formula; space group; theory; result
LaRhIrAl5; Imm2; DFT-r2SCAN; "5d orbital population per La atom (occupied states) 2.1; EF-referenced center of mass of the occupied La 5d partial DOS -2.32 eV; 4f orbital population per La atom (occupied states) 0.2; EF-referenced center of mass of the occupied La 4f partial DOS -1.54 eV; 4d orbital population per Rh atom (occupied states) 8.5; EF-referenced center of mass of the occupied Rh 4d partial DOS -3.05 eV"
MnVF6; P-1; r²SCAN+U; "3d orbital population per Mn atom (occupied states) 5.1; occupied Mn 3d band center relative to the valence band maximum -1.77 eV; 3d orbital population per V atom (occupied states) 2.7; occupied V 3d band center relative to the valence band maximum -4.19 eV; 2p orbital population per F atom (occupied states) 5.6; occupied F 2p band center relative to the valence band maximum -4.43 eV"
C8H8N2Na2O14U; P-1; r²SCAN+U; "2p orbital population per O atom (occupied states) 4.7; occupied O 2p band center relative to the valence band maximum -2.98 eV; 2p orbital population per N atom (occupied states) 3.2; occupied N 2p band center relative to the valence band maximum -4.25 eV; 1s orbital population per H atom (occupied states) 0.4; occupied H 1s band center relative to the valence band maximum -6.48 eV"
NaCu3F7; C2/c; r²SCAN+U; "3d orbital population per Cu atom (occupied states) 9.1; occupied Cu 3d band center relative to the valence band maximum -2.78 eV; 2p orbital population per F atom (occupied states) 5.7; occupied F 2p band center relative to the valence band maximum -2.96 eV"
Ni12InSn3; P4/mmm; DFT-r2SCAN; "3d orbital population per Ni atom (occupied states) 8.9; EF-referenced center of mass of the occupied Ni 3d partial DOS -1.75 eV; 5s orbital population per In atom (occupied states) 1.3; EF-referenced center of mass of the occupied In 5s partial DOS -6.59 eV; 5p orbital population per In atom (occupied states) 2.5; EF-referenced center of mass of the occupied In 5p partial DOS -4.04 eV"
Cu5Mn2O2(PO4)4; C2; r²SCAN+U; "2p orbital population per O atom (occupied states) 5.1; occupied O 2p band center relative to the valence band maximum -3.79 eV"
perovskite RbCaH3; -; DFT-r2SCAN; "4p orbital population per Rb atom (occupied states) 6.0; occupied Rb 4p band center relative to the valence band maximum -9.69 eV; 1s orbital population per H atom (occupied states) 1.6; occupied H 1s band center relative to the valence band maximum -0.40 eV"
MgPdAu4; C2/m; DFT-r2SCAN; "4d orbital population per Pd atom (occupied states) 9.5; EF-referenced center of mass of the occupied Pd 4d partial DOS -2.41 eV; 5d orbital population per Au atom (occupied states) 9.8; EF-referenced center of mass of the occupied Au 5d partial DOS -4.54 eV"
RbYSi2O6; C2/c; DFT-r2SCAN; "2p orbital population per O atom (occupied states) 5.1; occupied O 2p band center relative to the valence band maximum -2.20 eV"
MgCrV(PO4)2F2; P1; r²SCAN+U; "2p orbital population per O atom (occupied states) 5.1; occupied O 2p band center relative to the valence band maximum -4.34 eV; 2p orbital population per F atom (occupied states) 5.6; occupied F 2p band center relative to the valence band maximum -5.60 eV"
TlSeO4; R32; DFT-r2SCAN; "2p orbital population per O atom (occupied states) 4.8; occupied O 2p band center relative to the valence band maximum -2.45 eV"
Ca2ZnGe3; P6_3/mmc; DFT-r2SCAN; "3d orbital population per Zn atom (occupied states) 10; EF-referenced center of mass of the occupied Zn 3d partial DOS -7.92 eV; 4s orbital population per Ge atom (occupied states) 1.6; EF-referenced center of mass of the occupied Ge 4s partial DOS -9.00 eV; 4p orbital population per Ge atom (occupied states) 3.5; EF-referenced center of mass of the occupied Ge 4p partial DOS -3.06 eV"
PdIn6Sn2; Amm2; DFT-r2SCAN; "4d orbital population per Pd atom (occupied states) 9.3; EF-referenced center of mass of the occupied Pd 4d partial DOS -3.60 eV; 5s orbital population per In atom (occupied states) 1.2; EF-referenced center of mass of the occupied In 5s partial DOS -4.98 eV; 5p orbital population per In atom (occupied states) 1.8; EF-referenced center of mass of the occupied In 5p partial DOS -3.71 eV"
Chevrel-phase SrMo6Se8; -; DFT-r2SCAN; "4d orbital population per Mo atom (occupied states) 5.2; EF-referenced center of mass of the occupied Mo 4d partial DOS -2.48 eV; 4p orbital population per Se atom (occupied states) 4.5; EF-referenced center of mass of the occupied Se 4p partial DOS -3.36 eV"
Ba6Pd2P; Pnnm; DFT-r2SCAN; "5p orbital population per Ba atom (occupied states) 6.0; EF-referenced center of mass of the occupied Ba 5p partial DOS -14.42 eV; 4d orbital population per Pd atom (occupied states) 9.7; EF-referenced center of mass of the occupied Pd 4d partial DOS -2.92 eV; 3p orbital population per P atom (occupied states) 5.0; EF-referenced center of mass of the occupied P 3p partial DOS -2.07 eV"
NbMoGaC; P6_3mc; DFT-r2SCAN; "4p orbital population per Ga atom (occupied states) 2.1; EF-referenced center of mass of the occupied Ga 4p partial DOS -3.34 eV; 2p orbital population per C atom (occupied states) 3.1; EF-referenced center of mass of the occupied C 2p partial DOS -5.35 eV"